First-principles data

MnFe2Ga3 (space group C2/m) was studied in DFT (r2SCAN), where its calculated electronic band gap equals 0.00 eV.

Within r2SCAN+rVV10, MnHf8Te6 (space group Pmmn, no. 59) is found to have a highest magnetic moment on any atom of 2.82 Bohr magnetons, a μ_0M of 0.00 T, an unsigned degree of spin polarisation at E_F of 0.00 % and a ferromagnetic stabilization energy relative to the lowest competing magnetic order of -4 meV per magnetic atom.

Within spin-polarised G0W0 from HSE06 (with r2SCAN+U's spin-orbit coupling added), CoAl2O4 (space group Fd-3m, no. 227) is found to have a conduction band edge spin splitting (HSE06+G0W0 with SOC) of 0.00 eV, an E_g (HSE06+G0W0+SOC) of 6.13 eV and a HSE06+G0W0+SOC energy of the lowest empty d level relative to the conduction band minimum of 0.51 eV.

In the lab, CsMgI3 (P63/mmc) shows a band gap of 4.8 eV (CsNiCl3 type, approximate value). CsMgI3 (space group P63/mmc, no. 194) was studied in r2SCAN+U, where its calculated electronic band gap equals 3.74 eV.